First-principles data

scalar-relativistic r2SCAN predicts that an isolated pair of neutral Br and Y atoms (lowest electronic state found, spin-unrestricted) has an expectation value of S² (0.3 Å apart) of 2.00, an expectation value of S² (0.35 Å apart) of 2.00, an expectation value of S² (0.4 Å apart) of 2.00, an expectation value of S² (0.45 Å apart) of 2.00, an expectation value of S² (0.5 Å apart) of 0.00 and an expectation value of S² (0.6 Å apart) of 0.00.
PBE0-D3(BJ)//ωB97X-D3(BJ) gives the gas-phase dissociative ionization e⁻ + HfPh(OMe)3 → Hf(OMe)3⁺ + Ph + 2 e⁻ (remark: not checked against measurements) a thermochemical threshold energy at 0 K of 9.69 eV.
HSE06 (partly with r2SCAN force constants) + T-matrix and Boltzmann transport predicts that Ti on B's site in BN [F-43m] (charge +1, no free-carrier scattering, 1e20 defects/cm³) (remark: the same calculation in r2SCAN missed its lab check on dopants that give free carriers; the defect's scattering is probably a little low; from a small supercell, whose images affect the defect strongly) has a reduction of the lattice thermal conductivity at 300 K of 62 % and an added thermal resistivity at 300 K of 1.8 m K/kW.
ωB97X-D3(BJ) predicts that gaseous AlCl2(NiPr2)⁺ (doublet, cation of: dichloro(diisopropylamido)aluminium) has a Hirshfeld charge on the Al atom of 0.56 e, a Hirshfeld charge on each Cl atom of -0.12 e, a Hirshfeld charge on the diisopropylamido ligand of 0.69 e, a Hirshfeld spin population on the Al atom of 0.03, a Hirshfeld spin population on each Cl atom of 0.01 and a Hirshfeld spin population on the diisopropylamido ligand of 0.94.
transition-state theory on rev-vdW-DF2//r2SCAN+rVV10 gives the reaction [C6H15O3Si]* + HfCl4 → Cl* + [C6H15O3Si]HfCl3* at a full inhibitor layer of trimethoxy(propyl)silane (bound by Si(nPr)(OMe)3 → SiC6H15O3* + ½ H2; 1.9 per nm²) on clean Ru(0001) surface (A = 1.57 nm², P = 10 Pa) (remark: not checked against measurements; from a constrained structure, not a true saddle; other bonds change too; the product can fall back, so it assumes a further step that takes 1 s; with estimated vibrations) a log10 of the net rate per site in s⁻¹, ignoring competing reactions (150 °C) of -4.5, a log10 of the net rate per site in s⁻¹, ignoring competing reactions (250 °C) of -6.1 and a log10 of the net rate per site in s⁻¹, ignoring competing reactions (350 °C) of -7.2.
r2SCAN ΔSCF gives an In_{Si}-Cu_{i} pair in diamond cubic elemental silicon [Fd-3m, No. 227] (charge 0, atom: In with 4 Si at 2.50 to 2.60 Å and 1 Cu at 2.69 Å, part of the defect) (remark: such values missed their lab check, which had only other elements; one k-point can split like atoms by about 0.3 eV) a core-level In 3d binding-energy shift (relative to In on Si's site at charge -1) of 0.50 eV, an initial-state part of the In 3d shift (relative to In on Si's site at charge -1) of 0.50 eV and a final-state (screening) part of the In 3d shift (relative to In on Si's site at charge -1) of 0.00 eV.
r²SCAN gives an O atom (bonded to 1 In and 4 Zn; 2.58 Å from the defect) at an O vacancy holding one H (charge -1; as H on metal; the missing O was bonded to 2 In and 2 Zn; nearest metals Zn at 1.8 Å, In at 2.0 Å, In at 2.3 Å, Zn at 2.4 Å and Zn at 3.3 Å) in amorphous indium-zinc oxide (1:3 In:Zn) (remark: not checked against measurements; a learned potential made the glass; it may ionize in a larger cell; metals trap two of the electrons, and in HSE06 such forms are almost never as stable as charge +1; without the cell's charged background, about 0.2 eV higher per unit of positive charge; with the core hole its sign may differ) an initial-state O 1s binding-energy shift (relative to its element's mean in the defect-free film) of 0.00 eV and an initial-state O 1s binding-energy shift (relative to the same atom without the defect) of 0.15 eV.
HSE06 on r2SCAN+rVV10 geometries gives an antipolar Pbca Hf0.5Zr0.5O2 (100) slab in vacuum (6 cation layers) (layered order with alternate Hf and Zr planes, 10.0 × 5.2 × 5.1 Å reference cell for indices, -3% biaxial lattice strain, no surface passivation) (remark: not checked against measurements; it may have no barrier to the lower form; only metastable) a surface energy (mean of both faces, relative to the equally strained crystal) of 1.80 J/m², an energy relative to the bulk monoclinic (P21/c) phase without strain of 605.4 meV per cation and a magnitude of the difference between its faces' vacuum levels of 0.03 eV.
r²SCAN predicts that an O atom (bonded to 1 In, 1 Ga and 2 Zn; to 1 In, 1 Ga and 1 Zn without the defect; 3.18 Å from the defect) at an O vacancy (charge 0; the missing O was bonded to 2 Ga and 1 Zn; nearest metals Zn at 1.4 Å, Ga at 1.6 Å, Ga at 2.6 Å, Ga at 3.2 Å and Zn at 3.5 Å) in a-InGaZnO4 (cooling rate 3 K/ps) (remark: not checked against measurements; a learned potential made the glass; with the core hole its sign may differ) has an initial-state O 1s binding-energy shift (relative to its element's mean in the defect-free film) of -0.44 eV and an initial-state O 1s binding-energy shift (relative to the same atom without the defect) of -0.08 eV.
ωB97M-V//ωB97X-D3(BJ) gives gaseous B(allyl)Me2 (name: (allyl)dimethylborane) (remark: the ion is at best metastable) a C 2p share of the extra electron's orbital in the relaxed anion of 81 %, a H 1s share of the extra electron's orbital in the relaxed anion of 8 %, a B 2p share of the extra electron's orbital in the relaxed anion of 4 % and a root-mean-square radius of the extra electron's orbital in the relaxed anion of 1.8 Å.
r²SCAN gives Si segregated to the coincidence interface between Mo(110) and Ru(0001) (substituting on the most open Mo site, one solute atom per 1.05 nm², matched at 15:16 surface cells, rotated by 24.7°, Ru strained by 3% and 0.9%) (remark: not checked against measurements; an idealized interface, with no sites tried inside the Ru) a segregation energy from a substitutional site in bulk Mo (negative if bound) of -0.53 eV.
HSE06 ΔSCF on r2SCAN geometries predicts that an O atom (neighbours Zn at 1.95 Å (which has 4 O), Ga at 1.96 Å (5 O), Zn at 1.97 Å (4 O), Zn at 2.07 Å (4 O)) in amorphous In-Ga-Zn oxide (In:Ga:Zn = 3:1:2) (defect-free, quenched sample 7) (remark: not checked against measurements; a learned potential made the glass) has a core-level O 1s binding-energy shift (relative to its element's mean in the defect-free film) of 0.55 eV.
PBEsol (partly with r2SCAN force constants) + T-matrix and Boltzmann transport gives Ir on Al's site in alpha-Al2O3 [R-3c] (neutral, 1e20 defects/cm³, averaged over directions) (remark: the same calculation in r2SCAN missed its lab check) a lattice thermal conductivity at 300 K (with only the defect's mass change) of 25.8 W/(m K) and a lattice thermal conductivity at 300 K (with only the defect's force-constant change) of 33.0 W/(m K).
r2SCAN ΔSCF predicts that the point defect In_{Al} in wurtzite aluminium nitride (charge 0, atom: Al with 4 N at 1.89 to 1.92 Å, 5.0 Å from the defect) (remark: such values missed their lab check, which had only other elements) has a core-level Al 2p binding-energy shift (relative to the perfect crystal) of 0.08 eV, an initial-state part of the Al 2p shift (relative to the perfect crystal) of 0.09 eV and a final-state (screening) part of the Al 2p shift (relative to the perfect crystal) of -0.01 eV.
transition-state theory on HSE06-D3(BJ)//r2SCAN+rVV10 predicts that the etch step *NH2 + *NH → *N + NH3(g) (NH3 forming from NH2 and a neighbouring NH; once the site has reacted with 3 HF) on pristine GaN(10-10) (supercell cross-section 0.99 nm²) (remark: not checked against measurements; the initial surface may have a lower form; the products lie above the transition state) has a log10 of the rate constant of crossing the barrier in s⁻¹ (25 °C) of -39.2, a log10 of the rate constant of crossing the barrier in s⁻¹ (250 °C) of -16.4 and a log10 of the rate constant of crossing the barrier in s⁻¹ (600 °C) of -4.2.
rev-vdW-DF2 gives the reaction Mo(CH2CHCH2)Cp(CO)* → MoCp(CO)* + CH2CHCH2* on Mo(321) a Mo-C distance in the transition state (breaking bond) of 2.90 Å, a magnitude of the transition state's imaginary frequency (rigid slab) of 155 cm-1, a net Bader charge on the adsorbate in the transition state of -2.77 e and a zero-point correction to the forward barrier of -0.04 eV.
r²SCAN predicts that wurtzite Al0.83Sc0.17N with Ga on 50% of the cation sites (stress-free, one quasi-random Ga24Al16Sc8N48 cell, single domain) (remark: not checked against measurements) has an elastic constant C11 of 329 GPa, an elastic constant C12 of 138 GPa, an elastic constant C13 of 115 GPa, an elastic constant C33 of 309 GPa and an elastic constant C44 of 93 GPa.
GGA-PBEsol predicts that the band of the O-H stretch of OH bonded to three In (one mode per cell) at the reacting site before the step O-H* + MoO2Cl2 → O-MoO2Cl* + HCl on bixbyite In2O3(111) hydroxylated to 3.4 bridging OH groups per nm² (supercell cross-section 1.8 nm²) has a mean length of the stretching bonds of 0.974 Å.
DD-RSH-CAM gives the point defect N_{S} in 2H-molybdenum(IV) sulfide [P63/mmc, No. 194] (remark: may be too deep; this method missed its lab check) a transition level above valence band (0/-1) of 0.38 eV and a transition level below conduction band (0/-1) of 1.09 eV.
HSE gives a technetium substitutional on hafnium in monoclinic HfO₂ [No. 14] (net spin 0 μB at charge +3 and 1 μB at charge +2) (remark: such values missed their lab check) an emission width at 0 K (electron capture at charge +3) of 0.51 eV.
PBEsol ΔSCF on r2SCAN+rVV10 geometries gives an Al atom (bonded to 3 C, and to 3 Cu of the surface) of intact adsorbed AlMe3 on bare Cu(111) (coverage 1.14 per nm²) (remark: its lab check passed, but had no case like this; its calibration, in a metal, may not carry over) a core-level Al 2p3/2 binding energy (from the Fermi level, calibrated to one measured line) of 72.27 eV.
rev-vdW-DF2 predicts that the reaction NO* → N* + O* on N-terminated ε-TaN(10-11) (remark: not checked against measurements) has a reaction energy (each species adsorbed separately) of -2.80 eV.
vdW-DF2 gives HfI4 adsorbed on bare NiSi(010), in the setting Pnma, whose b is the shortest axis (coverage 0.89 per nm², reacted: split into HfI2 (on Ni and Si), I (on Ni) and I (on Si), 2 Hf-I bonds opened) (remark: not checked against measurements; the thin slab distorts; the surface is metastable, as it has a lower form; other products may be lower) a reactive adsorption energy from the gas (negative if exothermic) of -0.86 eV.
r2SCAN+rVV10 gives one Ru atom on free-standing pristine monolayer 1H-MoS2, at 4% biaxial tension (where it lands) a Bader charge of Ru of 0.45 e, a Hirshfeld moment of Ru of 1.39 μB, a net spin moment of 2 μB, a shortest Ru-S distance of 2.28 Å and a shortest Ru-Mo distance of 2.63 Å.
r²SCAN gives tetragonal (P42/nmc) HfO2:Y with Y at a cation-site fraction of 12.5% and compensating V_O at an O-site fraction of 3.12% (film constrained in plane to the (111) net of the polar phase, biaxially strained by +2%, own lowest-energy orientation, alloy modeled by one Hf28Y4O62 SQS) (remark: not checked against measurements; the tetragonal cell is distorted, and is tetragonal only on average) a shortest edge of the pseudocubic cell of 5.161 Å, a middle edge of the pseudocubic cell of 5.163 Å and a longest edge of the pseudocubic cell of 5.171 Å.
r²SCAN gives the recoil ejection of N from the surface of clean ZrN(100) (PKA: outermost N with 5 N–Zr bonds to the surface, direction: outward normal, cell: 0.84 nm², temperature: 0 K) (remark: not checked against measurements) a frozen-atom removal energy (to take neutral N far away with every atom frozen) of 8.38 eV.
PBE0-D3(BJ)//ωB97X-D3(BJ) gives the gas-phase dissociation CH2(SiCl3)2 → SiCl3CHSiCl3 + H (parent molecule: bis(trichlorosilyl)methane) (remark: not checked against measurements) a bond dissociation energy at 0 K of 4.13 eV.
CCSD(T)//PBE0-D3(BJ) predicts that the gas-phase reaction Ir(thd)(CO)2 → Ir(CO)2 + thd (thd: 2,2,6,6-tetramethyl-3,5-heptanedionato) (remark: not checked against measurements; spin-orbit coupling is treated only roughly) has a bond dissociation enthalpy at 298 K of 454.6 kJ/mol.
r2SCAN+rVV10//rev-vdW-DF2 predicts that the reaction Ni(Cp)* → Ni(cyclo[CCHCHCHCH])* + H* on Al/Ni-terminated NiAl(110) precovered with 3.2 I per nm² (0.94 nm² cell) (remark: the same calculation in rev-vdW-DF2 missed its lab check on clean surfaces' barriers; the barrier may be too high, as the path starts above the reactants' lowest state) has an activation barrier from the adsorbed reactant of 2.01 eV and a reverse activation barrier from the separately adsorbed products of 1.10 eV.
a collision-limit estimate on r2SCAN-D4//PBE0-D3(BJ) predicts that the gas-phase reaction TiF4(NH3) → TiF4 + NH3 (remark: not checked against measurements) has a log10 of an upper bound on the high-pressure rate constant in s⁻¹ (200 °C) of 8.5, a log10 of an upper bound on the high-pressure rate constant in s⁻¹ (300 °C) of 10.0 and a log10 of an upper bound on the high-pressure rate constant in s⁻¹ (400 °C) of 10.9.
ωB97M-V//ωB97X-D3(BJ) predicts that Cl⁻ production by DEA to gas-phase CrOCl3 with CrOCl2 as the neutral fragment (remark: not checked against measurements; unsure, as CCSD(T) disagrees) has a thermochemical threshold energy at 0 K of -1.60 eV.
GGA-PBEsol gives In-substituted wurtzite AlN (16.7% cation-site substitution) ((0001) thin film, -2% epitaxial strain, one Al40In8N48 SQS supercell, lowest unconstrained path found for ferroelectric switching of 48 f.u.) (remark: not checked against measurements) a switching barrier of 104.4 meV per formula unit.